Simulation summary

formula, symmetry, system, theory, remark, result
beta-Ga2O3, C2/m, C(O)–Ge(Ga) center, r2SCAN, the host may rearrange around C_O–Ge_Ga(+7); C_O–Ge_Ga(+7) may not be converged, metastable ε(7+/6+) − Ev 0.15 eV
monoclinic HfO2, P21/c, Y on Hf's site next to interstitial Cu, r2SCAN, -, metastable ε(0/-) − Ev 4.34 eV; metastable ε(-/2-) − Ev 4.03 eV
hafnium zirconium oxide HfZrO4, Pc, "Sr(Hf)–W(Hf) center, modeled as an ordered alloy", HSE06, some electrons of Sr_Hf–W_Hf(-5) may be the host's own; Sr_Hf–W_Hf(-5) may not be converged, metastable ε(4-/5-) − Ev 5.14 eV; metastable Ec − ε(4-/5-) 0.44 eV
α-Al2O3, R-3c, C(Al)–C(Al) center, r2SCAN, the host may rearrange around C_Al–C_Al(0); C_Al–C_Al(0) may not be converged, metastable ε(+/0) − Ev 0.54 eV; metastable ε(0/-) − Ev 4.75 eV
monoclinic ZrO2, P21/c, Nb(Zr)–Va(Zr) center, r2SCAN, the host may rearrange around Nb_Zr–v_Zr(0), metastable ε(0/-) − Ev 1.37 eV
B4 ZnO, -, Na(Zn)–S(O) center, HSE06, -, metastable ε(+/0) − Ev 1.18 eV; metastable Ec − ε(+/0) 1.35 eV; metastable ε(0/-) − Ev 0.67 eV; metastable Ec − ε(0/-) 1.86 eV
cubic Y2O3, Ia-3, Ca(Y)–N(O) center, r2SCAN, the host may rearrange around Ca_Y–N_O(+5); Ca_Y–N_O(+5) may not be converged, metastable ε(5+/4+) − Ev -0.60 eV
indium gallium zinc oxide InGaZnO4, P2/m, "Zn(Ga)–Va(Ga) center, modeled as an ordered alloy", HSE06, the host may rearrange around Zn_Ga–v_Ga(-1), metastable ε(-/2-) − Ev 2.24 eV; metastable Ec − ε(-/2-) 0.74 eV